First-principles data

We ran transition-state theory on ωB97M-V//r²SCAN+rVV10 on the reaction Mo(NtBu)2(NMe2)* + H2 → MoH(NtBu)2* + HNMe2 on amorphous Ta<sub>2</sub>O<sub>5</sub> surface with 4.7 OH groups per nm² after bis(tert-butylimido)bis(dimethylamido)molybdenum reacts with O-H* to form O-Mo(NtBu)2(NMe2)* and release dimethylamine (1.27 nm² supercell, gas pressure 10 Pa) (remark: not checked against measurements; one patch of a glass that a learned potential made; the reference surface relaxed to a lower form; the slab has a lower form) and found that its Arrhenius activation energy for reaction from the adsorbed state (250 °C) is 1.21 eV, its decadic logarithm of the rate coefficient in s⁻¹ for reaction out of the adsorbed state at 250 °C is -1.5, its lg(k<sub>rev</sub>/s⁻¹), T = 250 °C is -2.6, its Arrhenius activation energy for product desorption into the gas phase at 250 °C is 1.19 eV, its log10 of the rate coefficient for desorption of the gaseous product in s⁻¹ at 250 °C is 6.0 and its log10 of the reaction probability per surface collision at 250 °C is -14.4.

When the reaction O-H* + SiH3Cl → O-SiH3* + HCl on amorphous HfO2 with 6.7 OH per nm² (1.19 nm² cell, gas at 10 Pa) is calculated with transition-state theory on ωB97M-V//r²SCAN+rVV10 (remark: r2SCAN+rVV10 missed its lab check on sticking probabilities; a lower path may exist; one patch of a glass that a learned potential made; other bonds change too), the Arrhenius activation energy for reaction from the adsorbed state (250 °C) is 0.92 eV, the decadic logarithm of the rate coefficient in s⁻¹ for reaction out of the adsorbed state at 250 °C is 4.3, the lg(k<sub>rev</sub>/s⁻¹), T = 250 °C is 4.3 and the log10 of the reaction probability per surface collision at 250 °C is -7.8.

When the reaction [C4H9S]* + Ta(NMe2)5 → NMe2* + [C4H9S]Ta(NMe2)4 (Ta(NMe2)5 = pentakis(dimethylamido)tantalum) at a full inhibitor layer of butanethiol (bound by BuSH → C4H9S* + ½ H2; 6.1 per nm²) on clean tungsten (110) surface (1.48 nm² supercell, gas pressure 10 Pa) is calculated with transition-state theory on r²SCAN+rVV10 (remark: not checked against measurements; a surface atom is drawn up, over an unknown barrier; an inhibitor lifts off the surface, over an unknown barrier; from a constrained structure, not a true saddle; with estimated vibrations), the Arrhenius activation energy for reaction from the adsorbed state (250 °C) is 9.96 eV, the log10 of the prefactor of the reaction from the adsorbed state in s⁻¹ at 250 °C is 9.6, the decadic logarithm of the rate coefficient in s⁻¹ for reaction out of the adsorbed state at 250 °C is -86.3 and the log10 of the reaction probability per surface collision at 250 °C is -101.8.

When the reaction Ru(EtCp)(NC4H4) → C11H12NRu* + H* (by C-H scission; Ru(EtCp)(NC4H4) = (ethylcyclopentadienyl)(pyrrolyl)ruthenium) at a full inhibitor layer of butanethiol (bound by BuSH → C4H9S* + ½ H2; 6.1 per nm²), less one molecule per cell, on bare Cu(111) (1.48 nm² cell, gas at 10 Pa) is calculated with transition-state theory on rev-vdW-DF2//r²SCAN+rVV10 (remark: not checked against measurements; with estimated vibrations), the Arrhenius activation energy for reaction from the adsorbed state (250 °C) is 2.98 eV, the decadic logarithm of the rate coefficient in s⁻¹ for reaction out of the adsorbed state at 250 °C is -15.0, the lg(k<sub>rev</sub>/s⁻¹), T = 250 °C is 8.7 and the log10 of the reaction probability per surface collision at 250 °C is -28.9.

We ran transition-state theory on optB88-vdW//r²SCAN+rVV10 on the reaction [C4H9S]* + InCp → C5H5* + [C4H9S]In (InCp = (cyclopentadienyl)indium) at a full inhibitor layer of butanethiol (bound by BuSH → C4H9S* + ½ H2; 5.6 per nm²) on pristine (100) surface of TiN (1.78 nm² supercell, gas pressure 10 Pa) (remark: not checked against measurements; from a constrained structure, not a true saddle; the reference layer relaxed to a lower form; with estimated vibrations) and found that its Arrhenius activation energy for reaction from the adsorbed state (250 °C) is 3.70 eV, its decadic logarithm of the rate coefficient in s⁻¹ for reaction out of the adsorbed state at 250 °C is -23.2 and its log10 of the reaction probability per surface collision at 250 °C is -37.0.

When the reaction Si-H* + RuCp2 → Si-Ru(C5H5)* + CpH (RuCp2 = bis(cyclopentadienyl)ruthenium) on β-Si3N4(0001) with 6.0 Si-H and 6.0 NH per nm² (1.50 nm² cell, gas at 10 Pa) is calculated with transition-state theory on r²SCAN+rVV10 (remark: this method missed its lab check on sticking probabilities; a lower path may exist), the Arrhenius activation energy for reaction from the adsorbed state (250 °C) is 2.56 eV, the log10 of the prefactor of the reaction from the adsorbed state in s⁻¹ at 250 °C is 12.6, the decadic logarithm of the rate coefficient in s⁻¹ for reaction out of the adsorbed state at 250 °C is -12.1, the lg(k<sub>rev</sub>/s⁻¹), T = 250 °C is 8.6 and the log10 of the reaction probability per surface collision at 250 °C is -23.7.

When the reaction OMe* + MoOCl4 → MoOCl4(OMe)* (bound by one of its O in the place of that OMe) on OCH<sub>3</sub>-functionalized α-cristobalite SiO<sub>2</sub>(101) (4.9 groups nm⁻²) (1.63 nm² supercell, gas pressure 10 Pa) is calculated with transition-state theory on HSE06-D3(BJ)//r²SCAN+rVV10 (remark: r2SCAN+rVV10 missed its lab check on sticking probabilities; an unconfirmed saddle; with estimated vibrations), the Arrhenius activation energy for reaction from the adsorbed state (250 °C) is 1.38 eV, the decadic logarithm of the rate coefficient in s⁻¹ for reaction out of the adsorbed state at 250 °C is -1.5, the lg(k<sub>rev</sub>/s⁻¹), T = 250 °C is 2.4 and the log10 of the site-normalised forward rate (s⁻¹) at 250 °C, reverse step neglected is -8.5.

When the reaction Ru(EtCp)2 → C14H17Ru* + H* (by C-H scission, on the surface's metal atoms; Ru(EtCp)2 = bis(ethylcyclopentadienyl)ruthenium) at a full inhibitor layer of (dimethylamino)trimethylsilane (bound by SiMe3(NMe2) → SiC3H9* + C2H6N*; 1.1 per nm²), less one molecule per cell, on Ru(0001)-(2×2)-O (0.25 ML, hcp sites) (1.76 nm² supercell, gas pressure 10 Pa) is calculated with transition-state theory on r²SCAN+rVV10 (remark: not checked against measurements; with estimated vibrations), the Arrhenius activation energy for reaction from the adsorbed state (250 °C) is 0.45 eV, the log10 of the prefactor of the reaction from the adsorbed state in s⁻¹ at 250 °C is 13.1, the decadic logarithm of the rate coefficient in s⁻¹ for reaction out of the adsorbed state at 250 °C is 8.8, the lg(k<sub>rev</sub>/s⁻¹), T = 250 °C is 10.6 and the log10 of the reaction probability per surface collision at 250 °C is 0.0.

We ran transition-state theory on optB88-vdW//r²SCAN+rVV10 on the reaction [C4H10O3P]* + Ru(tmm)(CO)3 → [C4H10O3P]Ru(tmm)(CO)2* + CO (Ru(tmm)(CO)3 = tricarbonyl(trimethylenemethane)ruthenium) at a full inhibitor layer of butylphosphonic acid (bound by BuPO3H2 + OH* → PC4H10O3* + H2O; 3.4 per nm²) on amorphous MoO<sub>3</sub> with an OH density of 4.1 nm⁻², as a model of native Mo oxide (1.46 nm² supercell, gas pressure 10 Pa) (remark: not checked against measurements; an unconfirmed saddle; one patch of a glass that a learned potential made; with estimated vibrations) and found that its Arrhenius activation energy for reaction from the adsorbed state (250 °C) is 1.75 eV, its decadic logarithm of the rate coefficient in s⁻¹ for reaction out of the adsorbed state at 250 °C is -2.9, its lg(k<sub>rev</sub>/s⁻¹), T = 250 °C is 9.1 and its log10 of the reaction probability per surface collision at 250 °C is -14.6.

When the reaction Mo(CO)6 → Mo(CO)5* + CO* at a full inhibitor layer of pyridine (bound by pyridine → C5H4N* + ½ H2; 4.6 per nm²), less one molecule per cell, on clean molybdenum (110) surface (1.54 nm² supercell, gas pressure 10 Pa) is calculated with transition-state theory on optB88-vdW//r²SCAN+rVV10 (remark: not checked against measurements; from a constrained structure, not a true saddle; the rate leaves out the wait in a deeper state, so may be far too fast; the top may be a constrained point on the way into the layer; with estimated vibrations), the Arrhenius activation energy for reaction from the adsorbed state (250 °C) is 0.19 eV, the decadic logarithm of the rate coefficient in s⁻¹ for reaction out of the adsorbed state at 250 °C is 7.5, the lg(k<sub>rev</sub>/s⁻¹), T = 250 °C is -3.5 and the log10 of the reaction probability per surface collision at 250 °C is -4.4.

We ran transition-state theory on r²SCAN+rVV10 on the reaction N-H* + Hf(NEtMe)4 → N-Hf(NEtMe)3* + HNEtMe (Hf(NEtMe)4 = tetrakis(ethylmethylamido)hafnium) on Si(100)-(2×1) surface with one NH<sub>2</sub> and one H per dimer and all NH<sub>2</sub> groups aligned on one side of the row (1.18 nm² supercell, gas pressure 10 Pa) (remark: this method missed its lab check on sticking probabilities; crowded by its periodic images) and found that its Arrhenius activation energy for reaction from the adsorbed state (250 °C) is 0.23 eV, its log10 of the prefactor of the reaction from the adsorbed state in s⁻¹ at 250 °C is 12.2, its decadic logarithm of the rate coefficient in s⁻¹ for reaction out of the adsorbed state at 250 °C is 10.0, its lg(k<sub>rev</sub>/s⁻¹), T = 250 °C is 8.6 and its log10 of the reaction probability per surface collision at 250 °C is -2.8.

We ran transition-state theory on HSE06-D3(BJ)//r²SCAN+rVV10 on the reaction Si3H8 → SiH(SiH3)2* + H* on pristine Si<sub>0.5</sub>Ge<sub>0.5</sub>(100) with tilted dimers in a p(2×2) arrangement (1.22 nm² supercell, gas pressure 10 Pa) (remark: r2SCAN+rVV10 missed its lab check on sticking probabilities; a lower path may exist; one random arrangement of the alloy) and found that its Arrhenius activation energy for reaction from the adsorbed state (250 °C) is 0.26 eV, its decadic logarithm of the rate coefficient in s⁻¹ for reaction out of the adsorbed state at 250 °C is 9.1, its lg(k<sub>rev</sub>/s⁻¹), T = 250 °C is -6.6 and its log10 of the reaction probability per surface collision at 250 °C is 0.0.